the Ir/o-Hf0.5Zr0.5O2/Ir stack in short circuit ((001)-oriented Pca2_1 film, (110)-oriented metal) (8 cation planes thick, ordered alloy, fcc Ir strained to fit the film, abrupt single-domain model, polarization counted from cubic fluorite, polarized from bottom to top, with one O vacancy in the outermost layer at the top interface, one per 79 Å², neutral cell) was studied in PBEsol on r2SCAN+rVV10 geometries (remark: not checked against measurements; includes a change in the film far from the defect), where its ΔE_vac (ref. O2, 0 K, uncorrected) equals 3.44 eV.

Within r2SCAN+rVV10//rev-vdW-DF2, the NO adlayer on the Al-terminated RuAl(100) surface (1.07 nm² of surface per periodic cell) (remark: not checked against measurements; at best metastable in rev-vdW-DF2; may be too high, as it was run without spin) is found to have a mean adsorption energy (per adsorbate, negative for favorable adsorption) at a surface density of 3.7 nm⁻² of -3.12 eV, a mean adsorption energy (per adsorbate, negative for favorable adsorption) at a surface density of 7.4 nm⁻² of -2.99 eV and a mean adsorption energy (per adsorbate, negative for favorable adsorption) at a surface density of 8.4 nm⁻² of -2.96 eV.

the gas-phase DI process e⁻ + HN3 → 2e⁻ + N2⁺ + NH (parent molecule: hydrazoic acid) was studied in PBE0-D3(BJ)//ωB97X-D3(BJ), where its thermodynamic energy threshold E_thr at 0 K equals 16.73 eV.

An ordered monolayer of the alkyne C6H10 (R-C≡CH → RCC* + ½ H2, R = butyl) on clean copper (111) surface (packing density 5.21 molecules/nm², 2 per supercell) was studied in rev-vdW-DF2 (remark: this kind of calculation missed its lab check; such tilts were far too large), where its mean polar angle of the tail axes w.r.t. the surface normal equals 30 degrees.

Within HSE06 on r2SCAN geometries, an O atom (bonded to 1 In, 1 Ga and 1 Zn; 3.18 Å from the defect) at an O vacancy holding one H (charge +1; as H on metal; the missing O was bonded to 2 Ga and 1 Zn; nearest metals Ga at 1.8 Å, Ga at 2.1 Å, Zn at 2.7 Å, In at 3.6 Å and In at 3.9 Å) in InGaZnO4 (amorphous, low density, 5.24 g/cm³) (remark: such values missed their lab check; a learned potential made the glass) is found to have a ¹⁷O C_Q of 5.58 MHz.

A C atom (in C3H9Si; bonded to 3 H and Si; one of 3 alike) of reacted SiMe3(OH) (split into C3H9Si (on Si) and OH (on Si)) on bare Si(100) p(2×2) surface with tilted dimers (at a coverage of 0.85/nm²) was studied in r2SCAN ΔSCF on r2SCAN+rVV10 geometries (remark: not checked against measurements; other products may be lower), where its core-level C 1s binding-energy shift (relative to C bonded to 3 H and Si in gaseous SiMe3(OH)) equals -0.77 eV, its initial-state part of the C 1s shift (relative to C bonded to 3 H and Si in gaseous SiMe3(OH)) equals 0.85 eV and its final-state (screening) part of the C 1s shift (relative to C bonded to 3 H and Si in gaseous SiMe3(OH)) equals -1.62 eV.

Within DFT (PBEsol), the Σ5 (210)[001] symmetric tilt grain boundary in diamond-cubic Ge (remark: not checked against measurements) is found to have a grain boundary energy per unit area of 0.299 J/m2.

Within CCSD(T)//ωB97X-D3(BJ), the gas-phase ion-pair dissociation e⁻ + TaHCl3 → TaCl3⁺ + H⁻ + e⁻ (remark: not checked against measurements) is found to have a thermodynamic energy threshold E_thr at 0 K of 9.66 eV.

Cr on Ga's site in β-Ga2O3 [C2/m] (charge +2, spin 1/2, on the Ga site with 4 O at a mean 1.84 Å, about Cs symmetry, nucleus: O with 1 Cr at 1.69 Å and 1 Ga at 2.14 Å, 1.69 Å from the atom with the most spin) was studied in HSE06 hybrid DFT, where its ¹⁷O A-tensor eigenvalue of smallest magnitude equals 9.09 MHz, its principal component of A(¹⁷O) with the second-largest magnitude equals 11.8 MHz, its largest-magnitude principal value of the ¹⁷O hyperfine tensor equals -15.9 MHz and its core contribution to the ¹⁷O Fermi contact term equals -2.90 MHz.

Within DFT (PBEsol), W on Hf's site in monoclinic HfO2 [P21/c] (charge +2) is found to have a distance from W to each of its 4th through 5th closest O neighbors of 2.02 angstrom, a W–O stretching force constant for the 4th to 5th nearest O atoms of 6.4 eV/Å², a separation between tungsten and its 6th closest neighboring oxygen atom of 2.12 angstrom, a bond-stretching force constant k between W and its 6th closest O atom of 2.4 eV/Å², a separation between tungsten and its 7th closest neighboring oxygen atom of 2.16 angstrom and a bond-stretching force constant k between W and its 7th closest O atom of -1.2 eV/Å².

Within r2SCAN+rVV10, a free-standing (101) slab of tetragonal (P42/nmc) Hf0.5Zr0.5O2 with 3 cation layers (indexed with a = 3.6 Å, b = 3.6 Å, c = 5.2 Å, alternating Hf/Zr layers, coverage of 4 H2O per 45 Å² surface cell on each side) (remark: not checked against measurements; it may have no barrier to the lower form; sensitive to the arrangement of H; only metastable; the k-mesh can miss a band edge) is found to have an ionization potential (IP) at the face with the higher vacuum level of 5.92 eV, an ionisation potential referenced to the lower of the two faces' vacuum levels of 5.89 eV, a higher-vacuum-level-side electron affinity of 1.07 eV, an electron affinity χ at the face with the lower vacuum level of 1.04 eV and a calculated E_g (counting any surface states) of 4.85 eV.

Within rev-vdW-DF2, the reaction CH3CH2CH2CH3* → CH3CH2CH2CH2* + H* on Si-terminated ZrSi2(021) (axes c < a < b) (remark: this method missed its lab check; the barrier may be too low, as DFT didn't follow the whole path) is found to have a transition-state energy relative to the adsorbed reactant of 1.29 eV and an energy of the activated complex relative to the reactant in the gas phase of 0.93 eV.